Simulation summary

Q: What does MGGAC give for UCoP₂ (uranium cobalt phosphide) (#129) (+2% uniaxial strain parallel to [001])?
A: The average DOS within approximately ±0.2 eV of the Fermi level is 0.664 states/eV per atom, the spin polarization around the Fermi energy is 69.22 % and the largest on-site spin moment is 1.972 Bohr magnetons.

Task: estimate the r²SCAN result for the Mo-Rh compound MoRh₄ (#139) (remark: doubtful).
Answer: average DOS within approximately ±0.2 eV of the Fermi level 1.058 states/eV per atom